DFT results

formula; symmetry; system; method; remark; result
solid C9H27PSi3 (SMILES C[Si](C)(C)P([Si](C)(C)C)[Si](C)(C)C); -; molecular crystal, space group P21/c, 4 formula units per primitive cell; rev-vdW-DF2; -; "mean Si-P bond length 2.262 Å; mean Si-C bond length 1.886 Å; shortest intermolecular H-H contact 2.26 Å; shortest intermolecular C-H contact 2.91 Å; shortest intermolecular P-H contact 3.04 Å"
transfer of Ir4F20 from the crystal to the gas phase; -; hypothetical molecular crystal isostructural with its rhodium counterpart, space group P21/c, 2 formula units per primitive cell; r2SCAN-D4//rev-vdW-DF2; the same calculation in rev-vdW-DF2 missed its lab check on differences between like compounds; "static sublimation energy (no vibrations) 129.1 kJ/mol; sublimation enthalpy at 298 K 124.2 kJ/mol; D4 dispersion part of the static sublimation energy 68.5 kJ/mol"
an adatom of Br on free-standing monolayer 2H-WSe2; -; -; r2SCAN+rVV10; -; most stable charge with Fermi level in mid gap -1 e
a-InGaZnO4 (6.9 OH/nm²); -; "surface O atom (bonded to Zn and Ga, and to B of the adsorbate; 0.5 Å below the adsorbate-free surface's top heavy atom) beside intact adsorbed BF3, areal coverage of 0.86 per square nanometer"; r2SCAN on r2SCAN+rVV10 geometries; "one small patch, and a learned potential made the glass; the surface is metastable, as it has a lower form; partly dissociated, with a bond stretched by over 18%; a bond of the surface opens"; "Bader charge of O (ground state) -1.44 e; Bader charge of O (with the core hole, counting its charge) -0.85 e"
glassy ZrO2; -; reaction Zr-O + H2O → Zr-OH + H-O of one molecule with one Zr-O bond, in the product structure for one 2.01 Å bond of the attacked ZrO7 unit, selected for low transition-state energy, the leaving O bridging 2 Zr at an angle of 150°; r2SCAN+rVV10; "a learned potential made the glass; other bonds change too; the molecule falls apart with next to no barrier; the attacked bond doesn't fully break"; "distance from the attacked Zr to the leaving O 2.25 Å; distance from the attacked Zr to the molecule's O 2.20 Å; distance from the molecule's O to the transferred H 1.69 Å; distance from the leaving O to the transferred H 0.99 Å"
initially bare Cu(110), after adsorbing 22.3 O per nm²; -; reaction H2O(g) → O(surface) + H2(g), 0.72 nm² cell; r2SCAN+rVV10; "this method missed its lab check; a rebuilt layer, which a real surface needn't reach; r2SCAN+rVV10's magnetism here may be an artefact"; mean reaction energy (from zero up to this coverage) 0.88 eV
β-Si3N4; P63/m; C on Si's site, charge +1, spin 1/2, about Cs symmetry, nucleus: Si with 4 N at 1.73 to 1.75 Å, 3.35 Å from the atom with the most spin, mean of 2 alike; HSE; the isotropic part lacks core polarization; "isotropic ²⁹Si hyperfine coupling a 2.71 MHz; axial ²⁹Si hyperfine coupling b (A∥ = a + 2b) -0.60 MHz"
diamond cubic Si; No. 227; In-O pair (In_Si–O_i), charge 0, spin 1/2, about Cs symmetry, nucleus: O with 2 Si at 1.62 to 1.64 Å, part of the defect, 1.62 Å from the atom with the most spin; PBEsol on HSE06 geometries; -; "isotropic ¹⁷O hyperfine coupling a -24.1 MHz; axial ¹⁷O hyperfine coupling b (A∥ = a + 2b) -4.32 MHz; quadrupole coupling eQVzz/h of ¹⁷O -4.76 MHz; net spin on the atom (in its Voronoi cell) 0.034 electrons"
the reaction NH3* + Br* → NH2* + HBr* on Si-terminated C49-TiSi2(021) (axes a < c < b); -; -; harmonic transition-state theory on rev-vdW-DF2; this method missed its lab check on barriers; "log10 of the forward rate constant in s⁻¹ (200 °C, per site at unit coverages) 2.8; log10 of the forward rate constant in s⁻¹ (300 °C, per site at unit coverages) 4.6; log10 of the forward rate constant in s⁻¹ (400 °C, per site at unit coverages) 5.9; log10 of the backward rate constant in s⁻¹ (300 °C, per site at unit coverages) 8.9"
amorphous InGaZnO_x (In/Ga/Zn molar ratio 1/3/6); -; "In atom (bonded to 6 O; 3.81 Å from the defect) at an O vacancy (charge +2; the missing O was bonded to 2 Ga and 1 Zn; nearest metals Ga at 1.8 Å, Zn at 2.0 Å, Ga at 2.7 Å, Zn at 3.0 Å and Zn at 3.5 Å)"; HSE06 on r2SCAN geometries; "such values missed their lab check, which had only other elements; a learned potential made the glass; includes a lasting rearrangement of the glass"; quadrupole coupling C_Q of ¹¹⁵In -196 MHz
Si22C22O33H66 supercell representing low-k OSG (SiCOH) with one terminal methyl per Si; -; one HF molecule, at one cell's lowest site, centred 2.32 Å from the nearest atom of the undisturbed glass, closest contacts H to O 1.62 Å and F to H 2.47 Å; r2SCAN+rVV10; "not checked against measurements; the glass is a bond-switching model"; "solution energy (from the free gas, negative if bound) -0.57 eV; zero-point correction to the solution energy 0.07 eV"
Sn (single atom) / free-standing pristine 1L 1H-NbS2; -; transition state for permeation through the layer; rev-vdW-DF2; -; "distance from the sheet's mid-plane 1.10 Å; Bader charge of Sn 0.88 e; Hirshfeld moment of Sn 0.00 μB; net spin moment 0 μB; shortest Sn-S distance 2.35 Å; shortest Sn-Nb distance 2.71 Å"
unimolecular decomposition of the isolated NbO2(OH) cation to NbO2 + OH⁺; -; -; ωB97M-V//ωB97X-D3(BJ); not checked against measurements; dissociation energy at 0 K 7.88 eV
NH3-assisted hydrolysis of the Si–N bond in the silicon nitride cluster model Si(NHSiH3)2F-NHSiH3 in aqueous solution; -; plus 3 explicit H2O, etchant conc. 1 M, proceeding associatively; r2SCAN-D4/SMD//B3LYP-D4; "this method missed its lab check; the change with temperature is unreliable; a lower path may exist; ωB97M-V's Si-N barriers are far below those from measured etch rates"; log10 of the Eyring rate per bond in s⁻¹ (80 °C, 1 mol/L of etchant) 4.7
Au adatom on free-standing 1H-MoS2 monolayer with a θ = 21.8° 5-7 tilt GB featuring S-S bonds; -; -; rev-vdW-DF2 on r2SCAN+rVV10 geometries; "not checked against measurements; a trap on the path costs more to leave"; barrier to pass through the sheet from where it lands 0.63 eV
cleavage of the BF2–H2O bond in gas-phase BF2(OH2); -; -; r2SCAN-D4//ωB97X-D3(BJ); not checked against measurements; bond dissociation energy at 0 K 0.30 eV
a-HfO2 (6.7 OH/nm²); -; reaction OH* + Hthd → thd* + H2O (Hthd = 2,2,6,6-tetramethyl-3,5-heptanedione (enol)), simulation cell cross-section 2.39 nm²; optB88-vdW//r2SCAN+rVV10; "not checked against measurements; one patch of a glass that a learned potential made"; reaction energy (from the separated reactants to the adsorbed products) -1.55 eV
Ti(NH2)Cl4 adsorbate on the N/Ti-terminated TiN(100) facet; -; -; optB88-vdW//rev-vdW-DF2; the same calculation in rev-vdW-DF2 missed its lab check; formation energy (against Ti(s), HCl(g), NH3(g) and H2(g)) -9.47 eV
amorphous HfSiO4; -; reaction Hf-O + H2 → Hf-H + H-O of one molecule with one Hf-O bond, at one 2.24 Å bond picked as typical, with the attacked Hf bonded to 6 O, and the leaving O to 1 Si and 2 Hf at angles of 104° and 127° to the bond; rev-vdW-DF2 on r2SCAN+rVV10 geometries; "barely checked against measurements; a learned potential made the glass; probably about 0.2 eV too low, to judge by coupled cluster on molecules; the search is unsure in glasses with a metal; the attacked bond doesn't fully break"; "transition-state energy (relative to the free gas and the empty glass) 2.12 eV; activation barrier (from the molecule's lowest state beside the bond) 2.16 eV"
the gas-phase dissociative ionization e⁻ + SiH2=NH → SiHNH⁺ (rearranged) + H + 2 e⁻; -; parent molecule: silanimine; CCSD(T)//ωB97X-D3(BJ); not checked against measurements; thermochemical threshold energy at 0 K 9.47 eV
O2 adsorbed on a bare NiAl(110) slab; -; coverage 1.08 per nm², reacted: split into 2 × O (on Al and Ni), 1 O-O bond opened; vdW-DF2; the same calculation in r2SCAN+rVV10 missed its lab check; reactive adsorption energy from the gas (negative if exothermic) -6.86 eV
diamond-cubic Ge; Fd-3m; Ru on Ge's site, in its lowest form at each charge; HSE; -; "lowest principal value of the elastic dipole (positive if it expands the crystal) (charge -1, Fermi level at the valence band top) -4.2 eV; middle principal value of the elastic dipole (positive if it expands the crystal) (charge -1, Fermi level at the valence band top) -3.4 eV; highest principal value of the elastic dipole (positive if it expands the crystal) (charge -1, Fermi level at the valence band top) 3.4 eV"
t-Hf0.5Zr0.5O2:Al (P42/nmc) with 6.25% Al on the cation sublattice and 1.56% charge-compensating V_O on the O sublattice; -; epitaxially strained to the (001) plane of the polar phase at -2% biaxial strain, in its own lowest-energy orientation, single Hf15Zr15Al2O63 SQS; LDA; not checked against measurements; "shortest edge of the pseudocubic cell 4.878 Å; middle edge of the pseudocubic cell 5.044 Å; longest edge of the pseudocubic cell 5.075 Å"
clean ruthenium (0001) surface; -; "reaction [C5H6O2]H* + Ru(dmpd)2 → [C5H6O2]Ru(dmpd)* + Hdmpd (Ru(dmpd)2 = bis(2,4-dimethylpentadienyl)ruthenium) at a full inhibitor layer of acetylacetone (enol) (bound by Hacac → C5H7O2* + ½ H2; 2.5 per nm²), less one molecule per cell,, cell footprint 1.57 nm², gas pressure set to 10 Pa"; transition-state theory on optB88-vdW//r2SCAN+rVV10; "not checked against measurements; from a constrained structure, not a true saddle; with estimated vibrations"; "log10 of the net rate per site in s⁻¹, ignoring competing reactions (150 °C) -5.0; log10 of the net rate per site in s⁻¹, ignoring competing reactions (250 °C) -4.5; log10 of the net rate per site in s⁻¹, ignoring competing reactions (350 °C) -4.2"
gaseous Si(OMe)3(OAc); -; -; PBE0-D3(BJ); -; "dipole moment 1.40 D; HOMO energy -8.08 eV; calculated HOMO-LUMO gap 7.87 eV; zero-point energy 476.5 kJ/mol; standard entropy at 298 K 525 J/(mol K); harmonic wavenumber of the strongest infrared band 1157 cm-1"
gas-phase ligand exchange between Ti(CH3)Cl3 and Al(CH3)3 to form Ti(CH3)2Cl2 and Al(CH3)2Cl; -; -; collision-limit rate theory on CCSD(T)//ωB97X-D3(BJ); "not checked against measurements; no saddle was found, and the real rate may be far lower; a second search found a slower path, over a saddle"; "log10 of an upper bound on the rate constant in cm³ molecule⁻¹ s⁻¹ (100 °C, high-pressure limit) -9.7; log10 of an upper bound on the rate constant in cm³ molecule⁻¹ s⁻¹ (200 °C, high-pressure limit) -9.6; log10 of an upper bound on the rate constant in cm³ molecule⁻¹ s⁻¹ (300 °C, high-pressure limit) -9.5; log10 of an upper bound on the rate constant in cm³ molecule⁻¹ s⁻¹ (400 °C, high-pressure limit) -9.5"
gaseous AsMe2(iPr); -; name: isopropyldimethylarsine; ωB97M-V without VV10//ωB97X-D3(BJ); not checked against measurements; mean static electronic polarizability 14.6 Å³
amorphous In-Zn oxide (In:Zn = 1:5); -; "O atom (bonded to 2 In and 2 Zn; 2.62 Å from the defect) at interstitial H (charge -1; as a hydroxyl; nearest metals Zn at 2.4 Å, Zn at 2.5 Å, Zn at 2.5 Å, Zn at 2.5 Å and Zn at 2.6 Å)"; HSE06 on r2SCAN geometries; "such values missed their lab check; a learned potential made the glass; it may ionize in a larger cell; metals trap two of the electrons, and in HSE06 such forms are almost never as stable as charge +1"; quadrupole coupling C_Q of ¹⁷O 3.60 MHz
an isolated pair of neutral Be and S atoms; -; lowest electronic state found, head-on collision, by centre-of-mass energy; scalar-relativistic Hartree-Fock; not checked against measurements; "distance of closest approach (at 1000 eV) 0.2578 Å; distance of closest approach (at 3000 eV) 0.1375 Å"
isolated neutral Ru–Ru diatomic system; -; lowest state found, V(r)/(Z_1Z_2e²/4πε_0r); scalar-relativistic r2SCAN; not checked against measurements; "screening function (0.3 Å apart) 0.122; screening function (0.35 Å apart) 0.0979; screening function (0.4 Å apart) 0.0774; screening function (0.45 Å apart) 0.0615; screening function (0.5 Å apart) 0.0499; screening function (0.6 Å apart) 0.0341"
Ga on Ta's site in amorphous TaN; -; mean over sites; RPBE on r2SCAN geometries; "not checked against measurements; a learned potential made the glass"; substitution energy (against bulk Ga and bulk Ta) 1.88 eV
amorphous In-Zn-O with In:Zn = 2:1; -; "O atom (bonded to 3 In; 2.56 Å from the defect) at an O vacancy holding one H (charge -1; as H on metal; the missing O was bonded to 3 In; nearest metals In at 1.5 Å, In at 2.1 Å, In at 2.4 Å, Zn at 2.4 Å and In at 3.6 Å)"; r²SCAN; "not checked against measurements; a learned potential made the glass; it may ionize in a larger cell; metals trap two of the electrons, and in HSE06 such forms are almost never as stable as charge +1; includes a lasting rearrangement of the glass; without the cell's charged background, about 0.2 eV higher per unit of positive charge; with the core hole its sign may differ"; "initial-state O 1s binding-energy shift (relative to its element's mean in the defect-free film) -0.50 eV; initial-state O 1s binding-energy shift (relative to the same atom without the defect) -0.34 eV"